Compound	Case	Method	Remark	Result
amorphous TiO2 with 4.1 OH per nm²	tetrakis(dimethylamido)hafnium adsorbed, 1.46 nm² cell	r2SCAN+rVV10	one patch of a glass that a learned potential made	shortest distance from the molecule's Hf to the surface's O 2.23 Å; shortest distance from the molecule's N to the surface's Ti 2.18 Å; elongation of the molecule's most stretched Hf-N bond on adsorption 9 %; net Bader charge of the adsorbed molecule 0.35 e
methylated a-SiO₂ (SiOCH model) with 2.8 Si-CH₃ and 1.4 OH per nm²	tetraisopropoxohafnium adsorbed, surface cell area 1.45 nm²	r2SCAN+rVV10	one patch of a glass that a learned potential made; the slab may have a lower form	shortest distance from the molecule's Hf to the surface's O 2.16 Å; shortest distance from the molecule's O to the surface's Si 1.80 Å; elongation of the molecule's most stretched Hf-O bond on adsorption 15 %; net Bader charge of the adsorbed molecule -0.01 e
Si(100)-2×1 fully covered by H–Si–Si–OH dimers with the same orientation along the row	HfCl4 adsorbed, surface cell area 1.18 nm²	r2SCAN+rVV10	-	shortest distance from the molecule's Hf to the surface's O 2.37 Å; shortest distance from the molecule's Cl to the surface's H 2.44 Å; elongation of the molecule's most stretched Hf-Cl bond on adsorption 5 %
OH-terminated wurtzite ZnO(0001) with a bridging hydroxyl density of 5.6 nm⁻²	tetrakis(dimethylamido)hafnium adsorbed, surface cell area 1.08 nm²	r2SCAN+rVV10	includes a rearrangement of the surface; the polar slab has an unscreened field	shortest distance from the molecule's Hf to the surface's O 2.11 Å; shortest distance from the molecule's N to the surface's Zn 2.06 Å; elongation of the molecule's most stretched Hf-N bond on adsorption 16 %; net Bader charge of the adsorbed molecule 0.08 e